Compound, Space group, Case, Theory, Remark, Result
PbCd4Se5, "R3m, #160", -, DFT-PBEsol, -, hole effective mass (harmonic mean over directions) 0.788 m_0
SnS2, -, sheet, MS2, -, calculated electronic band gap 2.1 eV
Cu2MnHfS4, "Fmm2, #42", -, DFT-PBEsol, -, E_form -0.7 eV per atom
Sn3ZnN2, "P6_3/mmc, #194", -, PET-MAD-S 1.6 (machine-learned potential), without LO-TO splitting, highest-frequency Γ mode without LO–TO splitting 477 cm^-1
AlB5N5As, "P-6m2, #187", constrained to the AlB5N5P lattice, DFT (r2SCAN), -, calculated electronic band gap 0.0 eV
Ga4NP2As, "P3m1, #156", "ordered, space group P3m1, 10% unlike pairs", GFN1-xTB (tight binding), -, ΔE relative to the P3m1 ordered structure (20% unlike pairs) 2.562 meV/atom
MnPd4Pt, "C2/m, #12", biaxially strained by +3% in the (001) plane, mTASK, -, N(E) within ~0.4 eV of EF 0.909 states/eV per atom; max. atomic spin moment ms 4.449 μ_B
BaAg2TiSSe3, Cm, -, DFT (r2SCAN), -, average volume per atom 26 A^3/atom
RuOCl2, "Immm, #71", under an applied pressure of 2 GPa, optB88-vdW, -, N(E) within ~0.2 eV of EF 0.260 states/eV per atom; ⟨vF⟩ 6.854 10⁵ m/s
Ca2Rh, "I4/mcm, #140", -, hybrid DFT (HSE06), -, calculated electronic band gap 0.0 eV
TiNiGe, "P-62m, #189", biaxially strained by +1.6% in the (10-10) plane, optPBE-vdW, -, N(E) within ~0.2 eV of EF 0.715 states/eV per atom; energy relative to the unstrained structure 5.259 meV/atom; average in-plane stress (σxx + σyy)/2 (tensile > 0) 3.696 GPa
ordered PbSn2Cd0.5Hg0.5Te4, "Fmmm, #69", -, SOGGA, -, E_form -0.3 eV per atom